DFT results

CdMg3O4 (P-4m2)
functional: HSEsol+SOC
calculated minimum vertical band gap: 3.201 eV

ordered Mg$_{0.2}$Cd$_{0.2}$Zn$_{0.6}$O (R3m, no. 160)
functional: MVS
calculated minimum vertical band gap: 1.133 eV

tetrafluorogermane (GeF$_{4}$) (I-43m, no. 217), P = 4 GPa
functional: HSE06+D3
calculated minimum vertical band gap: 8.125 eV

MgCd$_{2}$S$_{3}$ (P-3m1, no. 164)
functional: LMBJ
calculated minimum vertical band gap: 2.766 eV